DFT results

- ZnBe4Te5 (I-4): HSE06 computed direct band gap 3.28 eV, computed Eg^SOC 2.45 eV, mass density 5.22 g cm⁻³, decomposition energy ΔEd (compound minus competing phases) 10 meV atom⁻¹
- CdBeSiTe4 (I-4), interstitial H: the study of a defect (r2SCAN+rVV10, against HSE06's band edges) E_f(defect) at EF = (EV + EC)/2 for the most favorable chemical potentials 1.77 eV
- hexagonal Mo2N3 (P63/mmc): r2SCAN+rVV10 mass density 8.05 g cm⁻³, decomposition energy ΔEd (compound minus competing phases) 99 meV atom⁻¹, cohesion energy 5.75 eV per atom, electronic DOS g(EF) 0.28 per eV per atom
- rhombohedral Zn2ZrTe4 (R-3m): r²SCAN formation energy per atom -0.64 eV per atom
- orthorhombic Ni2IrGa3(110) slab (Cmmm), treated as non-magnetic: r²SCAN E_surf 1.62 J/m²
- monoclinic NaPtRhO4 (P2/m), treated as non-magnetic: r²SCAN computed direct band gap 1.28 eV
- Ta2Nb3Te4 (C2/m): r²SCAN formation energy per atom -0.36 eV per atom
- orthorhombic ZrIrSi(210) slab (Pnma): r²SCAN E_surf 2.16 J/m²